{"compound": "bare amorphous InGaZnO4", "system": "etch step *GaF + HF(g) → *GaF-F + H (on 1 O), where F is shared with In (HF splitting its H-F bond; once the site has reacted with 1 HF), at a site with one Ga that starts bonded to O at 1.87, O at 1.89, O at 1.90, O at 1.94 and F at 2.20 Å, 1.16 nm² cell", "method": "r2SCAN+rVV10", "remark": "one patch of a glass that a learned potential made; the reference surface relaxed to a lower form", "change in zero-point energy upon adsorption, before reaction [eV]": 0.1}
{"compound": "MgZn7Se8", "space_group": "F-43m", "system": "Nb on Mg's site, an ordered alloy, with the pure elements as reservoirs", "method": "r2SCAN with HSE06 band edges", "remark": "not checked against measurements", "defect formation energy with EF halfway between the VBM and CBM [eV]": 2.52, "most stable charge state with the Fermi level at midgap [e]": 1}